When a neutral Te vacancy in hexagonal Bi2Ge2Te5 (P-3m1) (Te-rich) is calculated with r²SCAN+rVV10, the defect formation energy is 1.57 eV.
When Sn on Lu's site in fergusonite LuNbO4 (C2/c) is calculated with the study of a defect (r²SCAN, along one configuration coordinate), the FWHM of the defect emission band at 300 K is 0.58 eV and the total Huang-Rhys (HR) factor of the defect centre is 14.0.
Experiment gives TaSi2 (P6222) a density of 9.08 g/cm³. We ran DFT-r2SCAN on C40 TaSi2 (P6222) (no spin) and found that its mass per unit volume is 9.12 g/cm3, its cohesive energy is 6.20 eV atom⁻¹ and its total density of states (TDOS) at EF is 0.313 per eV per atom.
When Cu2MgZrSe4 (I-42m) is calculated with DFT-HSE06, the calculated band gap is 2.12 eV.
When olivine-type Mg₂SnSe₄ is calculated with DFT-r2SCAN, the mass per unit volume is 4.52 g/cm3, the decomposition energy (negative if stable) is 5 meV per atom and the cohesive energy is 3.42 eV atom⁻¹.
When ordered Bi₁₂Sn₀.₅Ge₀.₅O₂₀ (P23) is calculated with HSEsol, the total magnetic moment per atom is 0.00 μ_B/atom.
We ran DFT-r2SCAN on CaRhAgH₆ (F4̄3m) and found that its cell volume per atom is 9.6 Å³ per atom.
When the (101) face of LiAg₇Mg₁₆Ga₈Te₃₂ (I4̄2m) is calculated with DFT-r2SCAN, the specific surface energy is 0.40 J/m^2.
We ran r²SCAN+U on HoGaO3 (Pnma) and found that its bulk modulus B0 is 206 GPa.
When the (201) surface of Hf6Zr3O (Cmc21) is calculated with DFT-r2SCAN, the specific surface energy is 2.15 J/m^2.
We ran DFT-r2SCAN on La4ScN4 (I4/m) and found that its cell volume per atom is 19.3 Å³ per atom.
When the (100) face of KMgP (P4/nmm) (against: water) is calculated with HSE06, as a correction to r²SCAN+rVV10 (remark: about 0.5 eV less on a face of like energy), the ionisation potential at the HSE06 level is 3.97 eV and the electron affinity (EA) from the HSE06 hybrid functional is 1.08 eV.
When Zr₄BN₃ (R3̄m) is calculated with DFT-r2SCAN, the cell volume per atom is 12.7 Å³ per atom.
We ran r²SCAN+rVV10 on Si in an interstitial position in MgZn₂Te₃ (Cc) and found that its binding energy Eb of one inserted Si atom is -3.22 eV, its excess volume of the cell with one added Si atom over the pristine cell is 24.1 Å^3 and its M_tot(host cell + one Si atom) − M_tot(host cell) is 0.00 μB.
We ran r²SCAN+rVV10 on GdBiSe3 (R3m) and found that its formation energy from the elements is -1.25 eV atom⁻¹.
We ran DFT-r2SCAN on zircon-type scandium orthophosphate (I4₁/amd) and found that its formation energy from the elements is -3.17 eV atom⁻¹.
We ran DFT-r2SCAN on the (013) face of NbCoSi (Pnma) (spin polarisation off) and found that its work function Φ is 4.37 eV.
When the (001) surface of La17Sn6RuO36 (P1) is calculated with DFT-r2SCAN, the specific surface energy is 0.56 J/m^2.
When Cu₂Hg₃S₄ (C2/c) is calculated with derived from HSE06, and from the study of doping limits (r²SCAN, against HSE06's band edges), the energy span from the hole-doping limit to the electron-doping limit is 0.55 eV.
We ran DFT-r2SCAN on the (10-10) surface of Hf2TlN (P63/mmc) and found that its specific surface energy is 1.45 J/m^2.
We ran DFT-r2SCAN on Ca₃Mg₉Al₈Si₁₂O₄₈ (C2) and found that its total magnetic moment per atom is 0.00 μ_B/atom.
In the lab, GeS2 (amorphous, glass) shows an optical gap of 3.2 eV (approximate). We ran DFT-HSE06 on GeS2 (P21/c) and found that its calculated band gap is 3.37 eV.
When Li2CaTiO4 (I-42m) is calculated with DFT-HSE06, the formation energy from the elements is -2.80 eV atom⁻¹.
When KAlTe₂ (I4/mcm) is calculated with an optimally tuned hybrid with spin-orbit coupling, the calculated band gap is 2.88 eV.